Computed values

Calculations on the transition state for diffusion of N into the Ru(10-11) surface (1.5 N atoms/nm², between its most stable site on the surface and that up to 2.15 Å deep) with rev-vdW-DF2 yield a signed vertical distance of N above the clean slab's top atoms of -0.29 Å, a N–Ru NN distance of 1.81 Å and a Bader charge on N of -0.89 e.
Calculations on interstitial nitrogen just below the Al/Rh-terminated (110) surface of RhAl (1.3 N atoms/nm², lowest-energy site 2.15–4.3 Å below the surface) with rev-vdW-DF2 yield a signed vertical distance of N above the clean slab's top atoms of -3.20 Å, a N–Al NN distance of 1.82 Å, a N–Rh NN distance of 2.14 Å and a Bader charge on N of -1.60 e.
Calculations on C49-TiSi2(021), Si termination, with N in a subsurface interstitial site (axes a < c < b, the most weakly bound atom of an adsorbed layer of 4.9 N atoms/nm² (4 per cell), with the others left on the surface, most stable site up to 2.37 Å deep) with rev-vdW-DF2 (remark: the real surface would probably be partly covered by its own adatoms) yield a signed vertical distance of N above the clean slab's top atoms of -0.44 Å, a N–Si NN distance of 1.81 Å, a N–Ti NN distance of 2.06 Å, a minimum separation between this N and the remaining N adatoms of 2.67 Å and a Bader charge on N of -1.91 e.
With rev-vdW-DF2, we obtain for the saddle point for N migration into the Si-terminated (10-12) surface of TaSi2 (5 N adatoms per cell (4.9 per nm²), the least tightly bound one between its lowest-energy adsorbed and absorbed (up to 2.15 Å deep) states, the rest staying on the surface) a signed vertical distance of N above the clean slab's top atoms of -0.04 Å, a N–Si NN distance of 1.74 Å, a N–Ta NN distance of 1.88 Å, a minimum separation between this N and the remaining N adatoms of 2.60 Å and a Bader charge on N of -1.46 e.